Computed values

Task: estimate the vdW-DF-cx result for tetragonal Hf2Pt2InSb (I-42d).
Answer: hole eff. mass (directional harmonic avg.) 0.498 mₑ

Task: estimate the rev-vdW-DF2 result for monoclinic PbSn3Se4 (Pm).
Answer: hole eff. mass (directional harmonic avg.) 0.109 mₑ

Task: estimate the r2SCAN+D3(BJ)-ATM result for Rb2MgCdF6 (Fm-3m) (remark: doubtful).
Answer: hole eff. mass (directional harmonic avg.) 6.830 mₑ

Q: What does DFT (PBEsol) give for monoclinic RbLiCdS2 (C2/m)?
A: The hole eff. mass (directional harmonic avg.) is 0.795 mₑ.